one Pt atom in Nb(110) (substitutional site, top surface layer); r²SCAN+rVV10 on rescaled rev-vdW-DF2 geometries (remark: the same calculation in rev-vdW-DF2 missed its lab check on pure metals); substitution energy of Pt for Nb relative to bulk Pt and bulk Nb: -1.92 eV; solute segregation energy (zero at the corresponding site 4.6 Å deep, negative where this site is more stable): 0.19 eV
substitutional Mo on one Si site 0.6 Å below the Si-terminated C54-TiSi2(111) surface, cell edges a₀ < b₀ < c₀; r²SCAN+rVV10 on rescaled rev-vdW-DF2 geometries (remark: the same calculation in rev-vdW-DF2 missed its lab check on pure metals; the clean surface is partly reconstructed); substitution energy of Mo for Si relative to bulk Mo and bulk Si: 2.26 eV; solute segregation energy (zero at the corresponding site 4.4 Å deep, negative where this site is more stable): 0.59 eV
O_Sc in Al3Sc(111) (Al/Sc-terminated, site depth 0.2 Å), oxygen relaxes away from the ideal site; BEEF-vdW on rescaled rev-vdW-DF2 geometries (remark: the same calculation in rev-vdW-DF2 missed its lab check on pure metals; metastable, as a structure with a displaced host atom lies lower); incorporation energy of O in place of Sc (vs. gaseous H2O less H2 for O, crystalline Sc for the removed atom): 0.60 eV; solute segregation energy (zero at the corresponding site 4.9 Å deep, negative where this site is more stable): -1.32 eV
single fluorine atom substituted into the copper lattice 2.1 Å beneath the (111) face; rev-vdW-DF2 (remark: this method missed its lab check on pure metals); E_sub (F from HF(g) − ½H2(g), Cu to Cu(s)): 1.69 eV; solute segregation energy (zero at the corresponding site 4.1 Å deep, negative where this site is more stable): -0.11 eV
single Ir_Si defect in the first atomic layer of Ni/Si-terminated NiSi(111), b < a < c setting, Ir relaxes off-site; r²SCAN+rVV10 on rescaled rev-vdW-DF2 geometries (remark: the same calculation in rev-vdW-DF2 missed its lab check on pure metals; a host atom moved far off its site); substitution energy of Ir for Si relative to bulk Ir and bulk Si: 1.19 eV; solute segregation energy (zero at the corresponding site 4.9 Å deep, negative where this site is more stable): -0.97 eV
Ge in place of one Ti atom 1.3 Å below the Al-terminated Al3Ti(110) surface, Ge relaxes off the site; RPBE on rescaled rev-vdW-DF2 geometries (remark: the same calculation in rev-vdW-DF2 missed its lab check on pure metals); substitution energy of Ge for Ti relative to bulk Ge and bulk Ti: 1.95 eV; solute segregation energy (zero at the corresponding site 4.0 Å deep, negative where this site is more stable): -0.02 eV
Pt in place of one Al atom 2.1 Å below the Al/Co-terminated CoAl(110) surface; r²SCAN+rVV10 on rescaled rev-vdW-DF2 geometries (remark: the same calculation in rev-vdW-DF2 missed its lab check on pure metals; the slab may have a lower magnetic state); substitution energy of Pt for Al relative to bulk Pt and bulk Al: 2.01 eV
single silicon atom substituted into the molybdenum lattice 4.6 Å beneath the (100) face; RPBE on rescaled rev-vdW-DF2 geometries (remark: the same calculation in rev-vdW-DF2 missed its lab check on pure metals); substitution energy of Si for Mo relative to bulk Si and bulk Mo: -0.07 eV
substitutional Cl on the Ni site 3.8 Å below the Ni-terminated δ-Ni2Si(100) surface, b < a < c setting, Cl relaxes off-site; r²SCAN+rVV10 on rescaled rev-vdW-DF2 geometries (remark: the same calculation in rev-vdW-DF2 missed its lab check on pure metals; the clean slab may be magnetic); E_sub (Cl from HCl(g) − ½ H2(g), Ni to FM bulk Ni): 4.56 eV
one Cu atom filling a single Si vacancy in the top atomic layer of the Si-terminated (10-12) facet of TaSi2; r²SCAN+rVV10 on rescaled rev-vdW-DF2 geometries (remark: the same calculation in rev-vdW-DF2 missed its lab check on pure metals; metastable, as a structure with a displaced host atom lies lower); substitution energy of Cu for Si relative to bulk Cu and bulk Si: 1.93 eV; solute segregation energy (zero at the corresponding site 4.2 Å deep, negative where this site is more stable): 0.57 eV
W in place of one Ru atom 0.8 Å below the stepped Ru(10-15) surface; BEEF-vdW on rescaled rev-vdW-DF2 geometries (remark: the same calculation in rev-vdW-DF2 missed its lab check on pure metals); substitution energy of W for Ru relative to bulk W and bulk Ru: -0.20 eV; solute segregation energy (zero at the corresponding site 3.9 Å deep, negative where this site is more stable): 0.14 eV
single silicon atom substituted into the tungsten lattice 4.6 Å beneath the (100) face; RPBE on rescaled rev-vdW-DF2 geometries (remark: the same calculation in rev-vdW-DF2 missed its lab check on pure metals); substitution energy of Si for W relative to bulk Si and bulk W: 0.89 eV
Mo in place of one Si atom 1.9 Å below the Co/Si-terminated CoSi2(110) surface; RPBE on rescaled rev-vdW-DF2 geometries (remark: the same calculation in rev-vdW-DF2 missed its lab check on pure metals); substitution energy of Mo for Si relative to bulk Mo and bulk Si: 0.58 eV; solute segregation energy (zero at the corresponding site 3.8 Å deep, negative where this site is more stable): -0.12 eV
N_Ni in NiAl(110) (Al/Ni-terminated, site depth 4.2 Å), nitrogen relaxes away from the ideal site; rev-vdW-DF2 (remark: this method missed its lab check on pure metals); E_f(N_Ni) vs. NH3(g) − 3/2 H2(g) and FM solid Ni: 2.06 eV
one In atom replacing one Si atom 2.7 Å under the Si-terminated (011) face of IrSi, shortest axis b, longest axis c; BEEF-vdW on rescaled rev-vdW-DF2 geometries (remark: the same calculation in rev-vdW-DF2 missed its lab check on pure metals); E_form(In_Si) with respect to InH3(g) − 3/2 H2(g) and solid Si: -0.05 eV
Cl-substituted tetragonal WSi2(112) (Si-terminated, one Si → Cl, site depth 2.5 Å); rev-vdW-DF2 (remark: this method missed its lab check on pure metals; metastable, as a structure with a displaced host atom lies over 1 eV lower); E_sub (Cl from HCl(g) − ½H2(g), Si to Si(s)): 3.63 eV; solute segregation energy (zero at the corresponding site 4.4 Å deep, negative where this site is more stable): -0.12 eV
P in place of one Rh atom 5.2 Å below the Rh(110) surface; BEEF-vdW on rescaled rev-vdW-DF2 geometries (remark: the same calculation in rev-vdW-DF2 missed its lab check on pure metals); E_form(P_Rh) with respect to PH3(g) − 3/2 H2(g) and solid Rh: -0.46 eV
As in place of one Mo atom 4.6 Å below the Si-terminated hexagonal MoSi2(10-11) surface; r²SCAN+rVV10 on rescaled rev-vdW-DF2 geometries (remark: the same calculation in rev-vdW-DF2 missed its lab check on pure metals); E_form(As_Mo) with respect to AsH3(g) − 3/2 H2(g) and solid Mo: 4.59 eV
Ag_Co defect 0.1 Å beneath the Co/Si-terminated (100) surface of CoSi; rev-vdW-DF2 (remark: this method missed its lab check on pure metals; the clean slab may be magnetic); substitution energy ΔE_sub (Ag source: solid Ag, Co sink: bulk ferromagnetic Co): 0.67 eV
B in place of one N atom 4.8 Å below the N-terminated ε-TaN(10-11) surface; r²SCAN+rVV10 on rescaled rev-vdW-DF2 geometries (remark: the same calculation in rev-vdW-DF2 missed its lab check on pure metals); substitution energy (B taken from gaseous BH3 minus 3/2 H2, N returned to gaseous NH3 minus 3/2 H2): 1.05 eV
substitutional ruthenium on an tungsten site in a-W2N, arithmetic mean over sites; RPBE on r²SCAN geometries (remark: not checked against measurements; a learned potential made the glass); E_sub with μ_Ru and μ_W set to the bulk elements: -0.13 eV
single indium atom substituted into the palladium lattice 2.3 Å beneath the (111) face; RPBE on rescaled rev-vdW-DF2 geometries (remark: the same calculation in rev-vdW-DF2 missed its lab check on pure metals); E_form(In_Pd) with respect to InH3(g) − 3/2 H2(g) and solid Pd: -3.74 eV; solute segregation energy (zero at the corresponding site 4.5 Å deep, negative where this site is more stable): -0.15 eV
Br in place of one Al atom 5.3 Å below the Al-terminated Al3Ta(110) surface; r²SCAN+rVV10 on rescaled rev-vdW-DF2 geometries (remark: the same calculation in rev-vdW-DF2 missed its lab check on pure metals); E_sub (Br from HBr(g) − ½H2(g), Al to Al(s)): 4.27 eV
Ge in place of one Al atom 2.2 Å below the Al/Ir-terminated IrAl(110) surface; r²SCAN+rVV10 on rescaled rev-vdW-DF2 geometries (remark: the same calculation in rev-vdW-DF2 missed its lab check on pure metals); substitution energy of Ge for Al relative to bulk Ge and bulk Al: 1.83 eV; solute segregation energy (zero at the corresponding site 4.4 Å deep, negative where this site is more stable): -0.42 eV
F_Ti in Ti5Si3(0001) (Si/Ti-terminated, site depth 1.1 Å), fluorine relaxes away from the ideal site; r²SCAN+rVV10 on rescaled rev-vdW-DF2 geometries (remark: the same calculation in rev-vdW-DF2 missed its lab check on pure metals; the slab may have a lower magnetic state; a whole plane shifted sideways, so it may depend on the slab's size; metastable, as the impurity lies over 1 eV lower away from the site); E_sub (F from HF(g) − ½H2(g), Ti to Ti(s)): 1.45 eV; solute segregation energy (zero at the corresponding site 3.8 Å deep, negative where this site is more stable): -2.15 eV
Ag in place of one Si atom 0.4 Å below the Si-terminated NbSi2(10-12) surface; BEEF-vdW on rescaled rev-vdW-DF2 geometries (remark: the same calculation in rev-vdW-DF2 missed its lab check on pure metals); substitution energy of Ag for Si relative to bulk Ag and bulk Si: 1.00 eV; solute segregation energy (zero at the corresponding site 4.1 Å deep, negative where this site is more stable): -1.64 eV
one C atom filling a single Ru vacancy 4.3 Å beneath the Al-terminated (100) facet of RuAl, carbon relaxes away from the ideal site; rev-vdW-DF2 (remark: this method missed its lab check on pure metals); ΔEf(C_Ru) vs. CH4(g) − 2 H2(g) and solid Ru: 3.86 eV
one Ge atom replacing one Si atom 3.0 Å under the Si-terminated (111) face of NiSi2; RPBE on rescaled rev-vdW-DF2 geometries (remark: the same calculation in rev-vdW-DF2 missed its lab check on pure metals); substitution energy of Ge for Si relative to bulk Ge and bulk Si: 0.46 eV; solute segregation energy (zero at the corresponding site 4.6 Å deep, negative where this site is more stable): 0.01 eV
In in place of one Rh atom 2.3 Å below the Al/Rh-terminated RhAl(110) surface; BEEF-vdW on rescaled rev-vdW-DF2 geometries (remark: the same calculation in rev-vdW-DF2 missed its lab check on pure metals; metastable, as a structure with a displaced host atom lies over 1 eV lower); E_form(In_Rh) with respect to InH3(g) − 3/2 H2(g) and solid Rh: 1.16 eV; solute segregation energy (zero at the corresponding site 4.3 Å deep, negative where this site is more stable): -0.87 eV
Ni(100) (FM state) with O on one Ni site 1.7 Å deep, oxygen relaxes away from the ideal site; BEEF-vdW on rescaled rev-vdW-DF2 geometries (remark: the same calculation in rev-vdW-DF2 missed its lab check on pure metals); energy of substituting oxygen from gaseous H2O less H2 for nickel, with the removed atom going to ferromagnetic solid nickel: 0.73 eV; solute segregation energy (zero at the corresponding site 5.2 Å deep, negative where this site is more stable): -2.30 eV
one P atom filling a single Zr vacancy 4.3 Å beneath the Si-terminated (021) facet of ZrSi2, axes c < a < b, P relaxes off the site; rev-vdW-DF2 (remark: this method missed its lab check on pure metals); E_form(P_Zr) with respect to PH3(g) − 3/2 H2(g) and solid Zr: 3.87 eV
one Pt atom in Al(111) (substitutional site, top surface layer); RPBE on rescaled rev-vdW-DF2 geometries (remark: the same calculation in rev-vdW-DF2 missed its lab check on pure metals); substitution energy of Pt for Al relative to bulk Pt and bulk Al: -1.84 eV